First-principles data

Crystal & Symmetry & Theory & Result & expt. \\
\hline
lithium magnesium germanate & C2/m & DFT (r2SCAN) & energy of formation -2.3 eV/atom & - \\
B$_{5}$H$_{2}$InO$_{10}$ & C2 & r²SCAN, of the electrons alone, at long wavelengths & refractive index 1.724; birefringence 0.053 & - \\
Br$_{3}$LiRa & Pm$\bar{3}$m & r²SCAN+rVV10 & lowest optical vibration at Γ 39 cm⁻¹; highest vibration at Γ, with the longitudinal shift 314 cm⁻¹; mean frequency of the polar vibrations 41 cm⁻¹ & - \\
Cu$_{3}$Se$_{8}$ & R$\bar{3}$ & DFT (r2SCAN) & density 6.02 g/cm³; energy above competing phases 73 meV/atom; cohesive energy 2.94 eV/atom; states at Fermi level 0.77 per eV per atom & - \\
Nb6AlTe & F4132 & r²SCAN with the coupling to phonons & Sommerfeld coefficient γ in r2SCAN 35.23 mJ/(mol K²) & - \\
VNCl4 & P-1 & the Bethe-Salpeter equation (on r²SCAN's bands) & height of the lowest singlet exciton above the lowest triplet 253.5 meV; binding energy of the lowest singlet exciton by the Bethe-Salpeter equation 1.649 eV; height of the first bright exciton above the lowest singlet 1109 meV & - \\
Li2ZnGe & F-43m & hybrid DFT (HSE06) & calculated least direct gap 1.32 eV & - \\
Nb3O7F & Cmmm & DFT (r2SCAN) & density 4.35 g/cm³; cohesive energy 6.53 eV/atom & density 4.37 g/cm³ (orthorhombic, calculated from X-ray cell) \\
GaGe$_{3}$Sr$_{4}$ & Pmm2 & DFT (r2SCAN) & spin polarisation of the current, negative for the minority spin 0.0 % & - \\
GaAlP2 & R3m & DFT (r2SCAN) & calculated Kane energy of the transition across the least direct gap 6.83 eV & - \\
Cu$_{3}$I$_{4}$In$_{3}$Te$_{4}$ & P$\bar{4}$ & r²SCAN+rVV10 & net moment 0.0 μB/atom & - \\
Ga5Si11As4 & P-4m2 & a learned potential, at 300 K with vibrations, on a structure that the potential relaxed and DFT didn't & volume at 300 K with vibrations by a learned potential 21.24 Å³ per atom & - \\
Np$_{2}$S$_{6}$Tl & Immm & DFT (LDA) & depth of absorption at 30.4 nm by TDDFT 28.2 nm; depth of absorption at 58.4 nm by TDDFT 15.9 nm; reflectance at 30.4 nm by TDDFT 0.57 %; reflectance at 58.4 nm by TDDFT 5.6 %; depth of absorption at 30.4 nm over that at 58.4 nm 1.8 & - \\
Br$_{6}$Pb$_{4}$S & Imm2 & r²SCAN+rVV10 & volume 30 Å³/atom & - \\
CsV3O6(SeO3)(TeO3) & P63 & DFT (r2SCAN) & density 4.36 g/cm³; energy above competing phases -1 meV/atom; cohesive energy 4.98 eV/atom & - \\
NaTiO(PO4) & Cc & r²SCAN+rVV10 & energy of formation -2.9 eV/atom & - \\